Computed values

| compound | system | functional | remark | result |
|---|---|---|---|---|
| sapphire (Al2O3) | Ga substitutional on Al, charge +1, spin 1/2, about C1 symmetry, nucleus: Al with 6 O at 1.85 to 1.97 Å, 3.33 Å from the atom with the most spin | DD-PBE0 on HSE06 geometries | - | N↑ − N↓ in the atom's Voronoi cell -0.001 electrons |
| formation of SiF3* and an adsorbed fluorine atom from SiF4* on silicon-terminated C49-type TiSi2(021) (Miller indices for a < c < b) | - | rev-vdW-DF2 | not checked against measurements | energy change of the surface reaction, each species adsorbed on its own -0.45 eV |